Q: What does r2SCAN+rVV10 on rev-vdW-DF2 geometries give for an ordered monolayer of the carboxylic acid C12H25NO2 (R-COOH → RCOO* + H*, R = 11-aminoundecyl, H* on a surface anion) on bare monoclinic ZrO₂(1̄11) substrate (4.51 molecules per nm², 2 per cell) (remark: not checked against measurements)?
A: The reaction energy per molecule (from the uncoated surface and the gas, negative if favourable) is -3.10 eV.

Q: What does r2SCAN give for migration of the Os interstitial in Ti₃SiC₂ (P6₃/mmc, No. 194)?
A: The Bader charge of Os (at the transition state) is -2.17 e, the magnetic moment of Os (at the transition state) is 0 μB, the relaxation volume (at the transition state) is 15.5 Å³, the shortest Os-Si distance (at the transition state) is 2.30 Å and the shortest Os-Ti distance (at the transition state) is 2.57 Å.

Task: estimate the ωB97X-D3(BJ) result for the gas-phase ligand-exchange reaction WO(CH₃)Cl₃ + Al(CH₃)₃ → WO(CH₃)₂Cl₂ + Al(CH₃)₂Cl.
Answer: W-Cl distance (reacting bond in the first reactant) 2.28 Å, W-Cl Mayer bond order (reacting bond in the first reactant) 1.10, Hirshfeld charge on the W in the first reactant 0.69 e, Al-C distance (reacting bond in the second reactant) 1.96 Å, Al-C Mayer bond order (reacting bond in the second reactant) 1.05 and Hirshfeld charge on the Al in the second reactant 0.59 e

Task: estimate the rev-vdW-DF2 result for the reaction RhCl(CO)2* → Rh(CO)2* + Cl* on Rh(211) precovered with 7.5 O per nm² (1.07 nm² cell) (remark: this method missed its lab check on clean surfaces' barriers; the barrier may be too high, as the path starts above the reactants' lowest state; the layer rearranges into a higher form than its reference, and a lower one may exist).
Answer: energy of the transition state relative to the gas-phase reactant -2.53 eV

Task: estimate the RPBE on rescaled r2SCAN geometries result for interstitial P in Ni₃Si (Pm3̄m, No. 221) (under 1 bar of P2, if no compound forms) (remark: not checked against measurements; the small cell strains the interstitial, raising its energy).
Answer: log10 of the solubility in P atoms per host atom (100 °C) -29.1, log10 of the solubility in P atoms per host atom (400 °C) -18.0 and log10 of the solubility in P atoms per host atom (800 °C) -12.8

Q: What does PBE0-D3(BJ) on r2SCAN+rVV10 geometries give for the reaction Si-N + CH3OH → Si-OCH3 + H-N of one molecule with one Si-N bond in amorphous Si2N2O (at one 1.72 Å bond picked as typical, with the attacked Si bonded to 4 N, and the leaving N to 3 Si at angles of 118° and 128° to the bond) (remark: a learned potential made the glass)?
A: The calculated gap of the cell at Γ (before the molecule comes) is 4.96 eV and the calculated gap of the cell at Γ (with the molecule beside it, before it reacts) is 5.16 eV.

Task: estimate the PBEsol result for randomly placed Cl atoms on Ir sites in Ir (Fm3̄m, No. 225) (2.9 per 100 lattice sites).
Answer: typical distance from Cl to the nearest Cl 4.46 Å, typical distance from Cl to the nearest Ir 2.36 Å and typical distance from Ir to the nearest Ir 2.68 Å

Q: What does LAK on r2SCAN geometries give for a Ga atom (bonded to 4 O; 3.28 Å from the defect) at interstitial H (charge -1; as a hydroxyl; nearest metals Ga at 2.4 Å, Ga at 2.5 Å, Ga at 2.8 Å, In at 2.9 Å and In at 3.2 Å) in amorphous In-Ga oxide (In:Ga = 1:2) (remark: such values missed their lab check; a learned potential made the glass; metals trap two of the electrons, and in HSE06 such forms are almost never as stable as charge +1; includes a lasting rearrangement of the glass)?
A: The quadrupole coupling C_Q of ⁷¹Ga is 34.4 MHz.

Task: estimate the r2SCAN result for 4H-SiC (P63mc) with a substitutional V concentration of 1.3×10²¹/cm³ (2.78% of Si lattice sites) (periodic array of neutral dopants, site beside 4 C (quasi-cubic), at the undoped r2SCAN lattice, site symmetry m) (remark: not checked against measurements; another form is close in energy, and other methods may prefer it).
Answer: mean linear lattice strain if the cell were freed 0.178 %, lattice strain along c if the cell were freed 0.105 %, lattice strain perpendicular to c if the cell were freed 0.214 %, linear lattice strain per dopant density 1.32 Å³ and calculated change in the band gap from the dopants' lattice strain alone 0.006 eV

Task: estimate the binary-encounter-Bethe (BEB) theory on G0W0 levels//ωB97X-D3(BJ) result for gaseous ZrF3(NH2) (name: amidotrifluorozirconium) (remark: not checked against measurements).
Answer: total electron-impact ionization cross section at 100 eV 10.1 Å², total electron-impact ionization cross section at 200 eV 8.94 Å², total electron-impact ionization cross section at 500 eV 5.74 Å² and total electron-impact ionization cross section at 1000 eV 3.61 Å²

Task: estimate the r2SCAN result for a Ga DB backed by three N atoms near the GaN(0001)/Al₂SiO₅ interface (0.9 Å into the GaN from interface 1, the Ga face, (0001), of GaN against Al2SiO5, total charge 0, reaction: Ga-H → bare Ga + H on a nearby anion) (remark: one path at one site in one model; the products have a lower arrangement; not checked against measurements).
Answer: reverse barrier 0.10 eV and reaction energy (final less initial state) 1.96 eV

Task: estimate the PBEsol result for the band of the symmetric C-H stretch of CH3 bonded to C (2 modes per cell) at the reacting site after the step O-H* + SiMe3(NEt2) → O-SiMe2(NEt2)* + CH4 on SiO₂ (amorphous, surface OH: 4.1 nm⁻²) (1.5 nm² cell) (remark: such values missed their lab check in r2SCAN+rVV10; one small patch, and a learned potential made the glass; the product may have lower forms).
Answer: harmonic wavenumber (intensity-weighted mean) 2958 cm-1